Calculated properties

1. Hf2SbAs [Amm2]: r2SCAN meta-GGA E<sub>form</sub> -0.81 eV per atom
2. Al<sub>19</sub>Sc<sub>4</sub>Ti<sub>3</sub>Zr<sub>2</sub> [Pmmm, orthorhombic]: r2SCAN meta-GGA E<sub>form</sub> -0.46 eV per atom
3. Nb<sub>4</sub>S<sub>8</sub>Y [P6<sub>3</sub>/mmc, hexagonal]: r2SCAN meta-GGA bulk elastic modulus 76 GPa
4. Ga<sub>3</sub>LiNi<sub>8</sub>O<sub>16</sub> [Pm, monoclinic]: r2SCAN meta-GGA average volume per atom 9.6 Å³ per atom